First-principles data

Calculations on hafnium zinc oxide (Hf6Zn6O) in Fd-3m, #227 with r2SCAN meta-GGA yield a volume-normalized absorption cross section of a small nanosphere in water (400–700 nm) of 15 μm²/μm³ and a volume-normalized absorption cross section of a small nanosphere in water (700–1350 nm) of 5.5 μm²/μm³.

With r2SCAN+rVV10, we obtain for Au2UI8 in P-1 a highest spin moment in any atom-centred sphere of 1.51 μB.

With r2SCAN meta-GGA, we obtain for beta-sodium disulphide a K/μ of 1.67, a speed of sound (longitudinal) of 4.92 km/s, a shear-wave speed cs of 2.84 km/s, a Debye velocity of 3.15 km/s, a θD of 335 K and a minimum phonon thermal conductivity of 0.75 W/(m K).

Calculations on CaSbF6 in R-3, #148 with r2SCAN meta-GGA yield a Sb spin moment magnitude (with SOC) of 0.18 μB.

Calculations on intermetallic NbNiRhCu in I-4m2, #119 with r2SCAN meta-GGA yield a formation energy of -0.31 eV atom⁻¹.

Calculations on strontium tin selenide (SrSnSe2) in Cm, #8 with r2SCAN+rVV10 yield a ∂Eg/∂p of -128 meV/GPa, a theoretical slope of Eg versus the natural logarithm of volume of 4.89 eV, a theoretical volume deformation potential of the minimum direct band gap of 4.89 eV and an incompressibility K of 38.2 GPa.

With r2SCAN+rVV10, we obtain for C18H14Te in C2/c a mean C Bader volume of 11.8 Å³, a mean H Bader volume of 6.4 Å³ and a mean Te Bader volume of 36.6 Å³.

Calculations on vistepite (Mn4SnH2Si4B2O18) with r2SCAN+U yield a shear modulus of elasticity of 50.9 GPa, a modulus of elasticity of 134 GPa, a Poisson's ratio of 0.31, a D_calc of 3.71 g/cc, an incompressibility K of 116 GPa and a universal anisotropy index A^U of 0.45.

With r2SCAN meta-GGA, we obtain for MgTa5C6 in C2/m a N(EF) of 0.22 per eV per atom.

Calculations on Nd3Zn11 in Immm with r2SCAN meta-GGA yield a plasma frequency of 3.46 eV, an rms band velocity at the Fermi level of 4.29 ×10⁵ m/s, a ρ·λ of 20.5 ×10⁻¹⁶ Ω m², a minimum plasma frequency of 2.77 eV, a maximum plasma frequency of 4.27 eV and a ρ × λ (best axis) of 14.1 ×10⁻¹⁶ Ω m².

Calculations on 1:2 ordered perovskite barium calcium niobate with r2SCAN meta-GGA yield a number of electrons in occupied 5p states per Ba atom of 5.9, a Ba 5p-band center vs. VBM (occupied states) of -10.70 eV, a number of electrons in occupied 4d states per Nb atom of 2.6, a Nb 4d-band center vs. VBM (occupied states) of -3.22 eV, a number of electrons in occupied 2p states per O atom of 5.1 and an O 2p-band center vs. VBM (occupied states) of -1.74 eV.

Calculations on Mg3IrAl3Ge2 in P-62m with r2SCAN meta-GGA (remark: metallic, and in good metals electrons carry most of the heat) yield a K/μ of 2.40, a speed of sound (longitudinal) of 5.14 km/s, a shear-wave speed cs of 2.66 km/s, a Debye velocity of 2.98 km/s, a θD of 342 K and a minimum phonon thermal conductivity of 0.87 W/(m K).

With r2SCAN+U, we obtain for Ag3CoCl2F6 in P-1 a mean Ag Bader volume of 16.9 Å³, a mean Co Bader volume of 7.5 Å³, a mean Cl Bader volume of 23.9 Å³ and a mean F Bader volume of 13.9 Å³.

With r2SCAN meta-GGA, we obtain for NaBaTiNbO6 in F-43m, #216 a distance between the nearest titanium and oxygen atoms of 1.98 Å, a distance between the nearest niobium and oxygen atoms of 1.99 Å, a distance between the nearest barium and oxygen atoms of 2.81 Å and a distance between the nearest sodium and oxygen atoms of 2.81 Å.

Calculations on LiSn in P2/m with r2SCAN meta-GGA yield a formation energy of -0.33 eV atom⁻¹. In the lab, LiSn (ζ) shows a formation enthalpy of -70.2 kJ/mol.

With r2SCAN shifted to the HSE06 gap + SOC, we obtain for CsMgSbCl6 in P312, #149 an ordinary refractive index at 589 nm of 1.87 and a nc(589 nm) of 1.84.